At the PBEsol ΔSCF on r2SCAN+rVV10 geometries level, a surface Rh atom (bonded to 9 Rh, and to W of the adsorbate; level with the adsorbate-free surface's top heavy atom) beside intact adsorbed WOCl4 on clean (111) surface of rhodium (adsorption density 1.01 nm⁻²) (remark: its lab check passed, but had no case like this; partly dissociated, with a bond stretched by over 18%; at best metastable, as a reacted form is lower) shows a BE(Rh 3d5/2) relative to the Fermi edge with single-line experimental calibration of 307.07 eV and a ΔBE(Rh 3d5/2) vs. the substrate peak of -0.15 eV.
According to HSE06 on r2SCAN geometries, a Zn atom (bonded to 5 O; 3.86 Å from the defect) at an O vacancy holding one H (charge -1; as H on metal; the missing O was bonded to 1 In, 1 Ga and 2 Zn; nearest metals Ga at 1.7 Å, Zn at 1.9 Å, Zn at 1.9 Å, In at 2.6 Å and Ga at 3.2 Å) in amorphous In-Ga-Zn oxide (In:Ga:Zn = 4:2:3) (remark: such values missed their lab check; a learned potential made the glass; metals trap two of the electrons, and in HSE06 such forms are almost never as stable as charge +1; the sign means little, as η is near 1) has a QCC C_Q for Zn-67 of 8.1 MHz.
At the RPBE level, O diffusion along the Σ11 (332)[1-10] symmetric tilt grain boundary in bcc Mo (remark: the same calculation in r2SCAN missed its lab check) shows an energy of substitutional O relative to the lowest-energy O configuration there of 1.37 eV and an energy of the O interstitial relative to the lowest-energy O configuration there of 0.00 eV.
According to rev-vdW-DF2, the reaction Si2H6* → 2 SiH3* on Si-terminated CoSi2(111) precovered with 2.7 (Cp) per nm² (simulation cell of 1.49 nm² in the surface plane) (remark: not checked against measurements; the search may have missed a lower arrangement of the layer) has an energy change of the surface reaction, each species adsorbed on its own of -0.87 eV.
At the RPBE level, a 4-atom Sb cluster on Ru(0001), with a quarter layer of O in hcp hollows (2×2) (unreacted with the surface) (remark: the same calculation in r2SCAN+rVV10 missed its lab check) shows a relative energy of the upright or heaped isomer with respect to the flat-lying isomer of 1.52 eV.
According to HISS, Ag on In's site in bixbyite In2O3 (space group Ia-3) (on the In site with 6 O neighbours at a mean 2.19 Å, net spin 0 μB at charge 0 and 1 μB at charge -1) (remark: the host also self-traps holes; such values missed their lab check) has a vertical emission energy for radiative hole capture at charge state -1 of 1.03 eV and a vertical photoionisation energy for hole release from charge state 0 of 3.41 eV.
At the PBE0-D3(BJ)/SMD//B3LYP-D4 level, the aqueous Si-Si bond oxidation reaction SiH₂(SiH₃)-SiH₃ + H₂O₂ (cluster model of silicon) (microsolvated with 1 extra H2O, 1 mol·L⁻¹ etchant, oxidation in several steps) (remark: this method missed its lab check) shows a reactant-complex free energy at 25 °C, referenced to the free reactants of 25.7 kJ mol⁻¹, a Gibbs free energy of the first transition state (Si-O bond formation) relative to the separated reactants at 25 °C of 139.0 kJ mol⁻¹, a G_rel (intermediate, scissile bond intact, 25 °C, zero at separated reactants) of 133.5 kJ mol⁻¹, a relative Gibbs energy of TS2 at 25 °C (forming Si–O, breaking Si–Si and O–O, separated reactants = 0) of 134.4 kJ mol⁻¹ and a ΔG of the product complex vs. separated reactants (25 °C) of -441.1 kJ mol⁻¹.
At the r2SCAN ΔSCF on r2SCAN+rVV10 geometries level, a surface Ga atom (bonded to H and 3 N; 0.1 Å above the adsorbate-free surface's top heavy atom; one of 2 alike) beside reacted trisilylamine (split into H7NSi3 (on N) and 2 × H (on Ga)) on GaN(10-10) (clean surface) (adsorption density 1.01 nm⁻²) (remark: its lab check passed, but had no case like this; other products may be lower) shows a ΔBE(Ga 2p3/2) vs. the substrate peak of 0.37 eV, a Ga 2p3/2 XPS shift due to initial-state effects, measured from the substrate's own peak of 0.23 eV and a Ga 2p3/2 core-level shift from the substrate line (final-state part only) of 0.14 eV.
According to PBEsol ΔSCF on r2SCAN geometries, Ga-site Sb (Sb_{Ga}) in zinc-blende gallium monophosphide (charge +2, atom: P with 3 Ga at 2.41 Å and 1 Sb at 2.49 Å, 2.5 Å from the defect) (remark: such values missed their lab check, which had only other elements; one k-point can split like atoms by about 0.3 eV) has a P 2p core-level binding energy shift from the defect-free crystal of 1.13 eV.
According to rev-vdW-DF2 on r2SCAN+rVV10 geometries, the reaction Si-O + CH3OH → Si-OCH3 + H-O of one molecule with one Si-O bond in amorphous silicon oxycarbide with 9% C and no H (modelled as Si42C10O64) (at one 1.67 Å bond picked for a low transition state, with the attacked Si bonded to 4 O, and the leaving O to 2 Si at an angle of 158° to the bond) (remark: not checked against measurements; the glass is a bond-switching model; other bonds change too) has an energy of the molecular precursor state relative to the gas-phase molecule plus the empty glass of -1.06 eV.
At the optB88-vdW//rev-vdW-DF2 level, NiCp(NO) adsorbed on Ni/Si-terminated NiSi(111) precovered with 4.3 I per nm² (simulation cell of 1.16 nm² in the surface plane) (remark: the same calculation in rev-vdW-DF2 missed its lab check on clean surfaces; the layer rearranges into a higher form than its reference, and a lower one may exist) shows a chemisorption or physisorption energy (negative if bound) of -2.23 eV and a shift in adsorption energy vs. the clean surface (positive if weaker) of 0.63 eV.
At the PBEsol ΔSCF on HSE06 geometries level, an N atom (bonded to 3 Si at 1.65 to 1.71 Å; 4.6 Å from the defect's centre; 3.7 Å into the amorphous Si3N4 from the interface at the N face (000-1) of Al0.25Ga0.75N) at an N vacancy (charge -1; 0.8 Å into the Al0.25Ga0.75N from the interface at the N face (000-1) of Al0.25Ga0.75N) in a stack of Al₀.₂₅Ga₀.₇₅N/Si₃N₄ heterostructure formed on the polar surfaces of Al₀.₂₅Ga₀.₇₅N (remark: atoms' shifts narrowly missed their lab check; one small model of the interface) shows a N 1s binding energy shift with respect to the same atom without the defect of -0.33 eV, an initial-state contribution to the N 1s core-level shift relative to the same atom without the defect of -0.32 eV and a final-state component of the N 1s CLS vs. the same atom in the defect-free cell of -0.01 eV.
According to rev-vdW-DF2 with spin-orbit coupling, monolayer GaSe on a polar monolayer of α-In2Se3-type In2Te3 (2×2 on √3×√3 cells, rotated by 30°, the polar layer strained to fit, the polar layer's dipole away from GaSe, which lies on its sixfold side) (remark: not checked against measurements) has a calculated band-gap energy of 0.55 eV.
According to PBEsol, a substitutional Re atom (Re_{Co}) in cubic Co (cobalt metal) (space group Fm-3m) (remark: the same calculation in RPBE missed its lab check) has a diagonal component of the isotropic elastic dipole tensor, P_11 = P_22 = P_33 (positive for lattice expansion) of 2.8 eV.
According to r²SCAN, hexagonal HfB₂ (hafnium diboride) (space group P6/mmm) (AlB₂-type crystal, [-12-10] shear loading on (10-10), cell otherwise free to relax) (remark: not checked against measurements) has a critical engineering shear strain at the stress peak of 21 %.
At the DD-PBE0 on HSE06 geometries level, a W interstitial (Wᵢ) in zinc-blende gallium monoarsenide (space group F-43m) (charge +3, spin 3/2, about Td symmetry, nucleus: W with 4 Ga at 2.69 to 2.70 Å and 6 As at 2.80 to 2.81 Å, part of the defect and with the most spin) shows a Voronoi spin population of the atom of 1.933 electrons.